Relaxed structures from a DFT study of the reaction Si3H8* → SiH3SiHSiH3* + H* on Si-terminated Mo3Si(110) precovered with 17.0 O per nm²

They can include metastable forms and reference structures, such as a clean host or a free molecule. Learned potentials proposed many of the starting structures, and made any amorphous part.

A slab (Mo48O23Si24), relaxed in rev-vdW-DF2 with the first 32 atoms held:
95
Lattice="11.9807 0 0 -3.9936 11.2955 0 0 0 27.5" pbc="T T F"
Si 5.99 0 6
Si 9.984 1.412 6
Si 1.997 2.824 6
Si 5.99 4.236 6
Si -1.997 5.648 6
Si 1.997 7.06 6
Si 5.99 8.472 6
Si -1.997 9.884 6
Mo 0.499 0.706 6.865
Mo 3.494 0.706 6.865
Mo -0.499 3.53 6.865
Mo 8.486 3.53 6.865
Mo 4.493 6.354 6.865
Mo 7.488 6.354 6.865
Mo 0.499 9.178 6.865
Mo 3.494 9.178 6.865
Mo 7.987 0.706 7.729
Mo 5.99 2.118 7.729
Mo 3.994 3.53 7.729
Mo 1.997 4.942 7.729
Mo 0 6.354 7.729
Mo -1.997 7.766 7.729
Mo 7.987 9.178 7.729
Mo 5.99 10.589 7.729
Mo 1.498 2.118 8.594
Mo 10.483 2.118 8.594
Mo 6.489 4.942 8.594
Mo 9.485 4.942 8.594
Mo 2.496 7.766 8.594
Mo 5.491 7.766 8.594
Mo -1.498 10.589 8.594
Mo 1.498 10.589 8.594
Si -0.027 4.278 9.445
Si 3.988 5.589 9.431
Si 7.99 7.013 9.434
Si -0.036 8.511 9.437
Si 7.992 11.251 9.372
Si 4.026 1.391 9.455
Si 8.012 2.821 9.498
Si 4.012 9.945 9.458
Mo 2.538 3.567 10.335
Mo 1.47 6.318 10.275
Mo -2.563 9.113 10.32
Mo 5.489 3.508 10.439
Mo -1.471 6.395 10.373
Mo 6.514 9.234 10.367
Mo 9.453 0.635 10.48
Mo 6.526 0.757 10.451
Mo 0.022 2.146 10.915
Mo 5.963 6.351 10.997
Mo 3.959 7.726 10.978
Mo 1.975 9.163 11.04
Mo 1.98 0.702 11.189
Mo 0.005 10.616 11.325
Mo 10.051 3.605 11.396
Mo 8.025 4.886 11.365
O 10.865 0.792 12.05
Mo 0.693 4.839 12.02
Mo 8.276 7.608 12.035
Mo 4.335 2.084 12.133
Mo 3.296 5.096 12.114
Mo -0.385 7.919 12.106
Mo 7.615 2.228 12.194
Mo 4.383 10.156 12.191
Mo 7.019 10.066 12.689
O -3.106 11.008 12.758
O 6.57 6.835 12.894
Si -2.37 9.544 12.92
O 1.374 8.631 13.008
O 4.791 0.25 13.089
O 2.553 1.445 13.058
O 7.188 4.055 13.142
Si -1.623 5.982 13.112
Si 1.212 2.419 13.199
O 9.457 2.535 13.177
Si 5.55 4.159 13.174
O -1.021 4.469 13.179
O 8.742 5.916 13.175
Si 2.595 7.574 13.242
O -0.788 9.711 13.17
Si 6.414 0.22 13.267
O 1.868 6.113 13.304
Si 5.033 7.302 13.429
O 1.865 3.875 13.49
O 5.559 8.956 13.486
Si 10.541 1.405 13.642
O 4.804 5.504 13.803
O 8.383 8.808 13.796
O 3.235 10.231 13.809
O 7.077 1.541 13.945
O 4.801 2.888 13.876
O -0.842 7.12 13.941
O -0.012 1.981 14.224
O 6.098 11.283 14.218
O 3.707 7.61 14.441
